non-crystalline InGaZnO4 formed by cooling at 3 kelvin per picosecond, In atom (neighbours O at 2.05, 2.10, 2.15, 2.17 and 2.37 Å; nearest metal Ga at 3.03 Å; 4.1 Å from the defect) at an O vacancy holding one H (charge 0; as H on metal; the missing O was bonded to 1 In, 1 Ga and 1 Zn; nearest metals Zn at 1.7 Å, In at 2.0 Å, Ga at 2.4 Å, Ga at 3.4 Å and Ga at 3.6 Å)
functional: HSE06 on r2SCAN geometries
remark: a learned potential made the glass; this form is never the stable one in HSE06
s-channel spin population in the atom's projector augmented-wave sphere: 0.001 electrons
spin-up minus spin-down p occupancy of the atom's PAW sphere: -0.001 electrons
local d spin magnetization in the PAW sphere: 0.000 electrons